{"formula": "ordered InP0.25Sb0.75", "sg": "P3m1", "xc": "TASK", "DOS within ~0.2 eV of EF [states/eV per atom]": 0.023}
{"formula": "LiAg3", "sg": "Pm-3m", "xc": "r2SCAN", "theoretical density [g cm⁻³]": 8.300, "avg. NN distance rNN [angstrom]": 2.859, "lattice parameter a [angstrom]": 4.044, "average Li-site bond length (12 nearest neighbors) [angstrom]": 2.859}
{"formula": "ZrTiN2O", "sg": "Fmm2", "xc": "AM05", "remark": "doubtful: it includes the strain energy of another functional's geometry", "ΔE_mix vs. I4/mmm Zr2N2O and I4/mmm Ti2N2O [meV atom⁻¹]": 25.24}
{"formula": "K3F2Br", "sg": "Immm", "case": "+3% strain applied along the [100] axis", "xc": "SG4", "remark": "without LO-TO splitting", "highest Γ-point phonon frequency [cm^-1]": 214}
{"formula": "InAlAsSb", "sg": "Pmm2", "xc": "PBEsol on HSE06 bands + spin-orbit coupling", "mean mobility of electrons over crystal directions at 300 K [cm²/(V s)]": 3721, "directionally averaged electron mobility in the plane of the applied strain at T = 300 K [cm²/(V s)]": 3860, "μe at 300 K (⊥ strained plane) [cm²/(V s)]": 3445, "hole mobility at 300 K averaged over x, y and z [cm²/(V s)]": 656.2, "mean in-plane hole mobility at 300 K (plane of strain) [cm²/(V s)]": 338.4, "hole mobility perpendicular to the strained plane at 300 K [cm²/(V s)]": 1292}
{"formula": "CaRh2C2", "sg": "Fddd", "xc": "LDA", "remark": "doubtful: it includes the strain energy of another functional's geometry", "heat of formation [eV/atom]": 0.03}
{"formula": "YCuC2", "sg": "Amm2", "xc": "HISS", "DOS within ~0.2 eV of EF [states/eV per atom]": 0.154, "average band velocity magnitude at EF [10⁵ m/s]": 7.201}
{"formula": "LaAgF4", "sg": "P4/mmm", "xc": "PBEsol", "remark": "doubtful", "directionally averaged hole effective mass (harmonic mean) [m_e]": 6.448}
{"formula": "TiCuAl3", "sg": "P3m1", "xc": "r2SCAN+rVV10+SOC", "average volume per atom [Å3/atom]": 16.3}
{"formula": "SrPbO2", "sg": "Pmmn", "xc": "PBEsol+D3", "calculated energy band gap [eV]": 1.11}
{"formula": "V6Mo3Al2Zn", "sg": "Immm", "xc": "PBEsol", "bulk modulus B [GPa]": 197}
{"formula": "LaCuTe", "sg": "P-6m2", "xc": "LDA", "DOS within ~0.2 eV of EF [states/eV per atom]": 0.283}
{"formula": "ScNb4Cu", "sg": "P4/mmm", "xc": "PBEsol", "remark": "doubtful: the cell is unstable against strain in DFT", "C11 [GPa]": 210.3, "C12 [GPa]": 111.9, "C13 [GPa]": 107.4, "C33 [GPa]": 232.3, "C44 [GPa]": 36.52}
{"formula": "Ga8P7As", "sg": "F-43m", "xc": "r2SCAN", "softest optical mode frequency at q = 0 (negative if unstable) [cm^-1]": 76.91, "average lattice thermal conductivity at 300 K [W/m·K]": 56.17, "lattice thermal conductivity (κxx + κyy + κzz)/3 at 300 K with one isotope per element [W/m·K]": 59.19}
{"formula": "HgNi", "sg": "Pm-3m", "case": "(001) plane strained biaxially by -1.5%", "xc": "HSE06", "remark": "without LO-TO splitting", "highest Γ-point phonon frequency [cm^-1]": 184}
{"formula": "SiH3I", "sg": "Pmn21", "case": "at a pressure of 3 GPa", "xc": "r2SCAN+D3(BJ)", "softest optical mode frequency at q = 0 (negative if unstable) [cm^-1]": 55.68}